Simulation summary

Zr9Bi6Te16 (P-1, triclinic) | r²SCAN+rVV10 | mass density 6.83 g/cc | energy relative to the most stable decomposition products 30 meV/atom | cohesion energy 4.35 eV atom⁻¹ | density of states at the Fermi level 0.30 per eV per atom
Ni8H7 (Fm-3m, cubic) | r²SCAN | mass density 8.10 g/cc | energy relative to the most stable decomposition products 16 meV/atom | cohesion energy 3.57 eV atom⁻¹ | density of states at the Fermi level 0.39 per eV per atom